DFT results

Calculations on an O atom (bonded to 1 In, 1 Ga and 2 Zn; 2.91 Å from the defect) at interstitial H (charge -1; as a hydroxyl; nearest metals Ga at 2.3 Å, Ga at 2.5 Å, Ga at 2.6 Å, Zn at 2.6 Å and In at 2.6 Å) in amorphous phase of In-Ga-Zn-O with 2:1:2 cation stoichiometry with r²SCAN (remark: not checked against measurements; a learned potential made the glass; metals trap two of the electrons, and in HSE06 such forms are almost never as stable as charge +1; includes a lasting rearrangement of the glass; without the cell's charged background, about 0.2 eV higher per unit of positive charge; with the core hole its sign may differ) yield an initial-state O 1s binding energy relative to the average for oxygen in the defect-free film of 0.24 eV and a defect-induced initial-state shift in the O 1s binding energy of the same atom of 0.03 eV. Calculations on an O atom (bonded to 2 In and 1 Zn; to 2 In and 2 Zn without the defect; 2.32 Å from the defect) at an O vacancy with one H 4.0 Å away (charge -1; as H on metal; the missing O was bonded to 2 In and 1 Ga; the metals nearest to the vacant site are Zn at 1.7 Å, In at 2.0 Å, In at 2.5 Å, Zn at 3.0 Å and Ga at 3.5 Å) in amorphous InGaZnO4 cooled from the melt at 270 K/ps with r²SCAN (remark: not checked against measurements; a learned potential made the glass; it may ionize in a larger cell; metals trap two of the electrons, and in HSE06 such forms are almost never as stable as charge +1; without the cell's charged background, about 0.2 eV higher per unit of positive charge; with the core hole its sign may differ) yield an initial-state O 1s binding energy relative to the average for oxygen in the defect-free film of -0.32 eV and a defect-induced initial-state shift in the O 1s binding energy of the same atom of 0.25 eV. With r²SCAN, we obtain for an O atom (bonded to 1 In and 3 Zn; 2.72 Å from the defect) at an O vacancy with one H 2.8 Å away (charge -1; as H on metal; the missing O was bonded to 1 In, 1 Ga and 2 Zn; the metals nearest to the vacant site are Ga at 1.5 Å, In at 1.8 Å, Zn at 2.7 Å, Zn at 2.9 Å and Zn at 3.0 Å) in amorphous phase of In-Ga-Zn-O with 3:1:2 cation stoichiometry (remark: not checked against measurements; a learned potential made the glass; it may ionize in a larger cell; metals trap two of the electrons, and in HSE06 such forms are almost never as stable as charge +1; without the cell's charged background, about 0.2 eV higher per unit of positive charge; with the core hole its sign may differ) an initial-state O 1s binding energy relative to the average for oxygen in the defect-free film of 0.18 eV and a defect-induced initial-state shift in the O 1s binding energy of the same atom of 0.06 eV. Calculations on an O atom (of a hydroxyl; neighbours Zn at 2.03 Å (which has 4 O), Zn at 2.07 Å (5 O), Zn at 2.24 Å (4 O); H at 0.993 Å; 0.99 Å from the defect) at interstitial H (charge -1; as a hydroxyl; nearest metals Zn at 2.2 Å, Zn at 2.3 Å, Zn at 2.3 Å, Zn at 2.4 Å and Zn at 2.5 Å) in amorphous Ga-Zn-O with Ga:Zn = 1:5 with r²SCAN (remark: not checked against measurements; a learned potential made the glass; it may ionize in a larger cell; metals trap two of the electrons, and in HSE06 such forms are almost never as stable as charge +1; without the cell's charged background, about 0.2 eV higher per unit of positive charge; with the core hole its sign may differ) yield an initial-state O 1s binding energy relative to the average for oxygen in the defect-free film of 0.58 eV and a defect-induced initial-state shift in the O 1s binding energy of the same atom of 0.71 eV.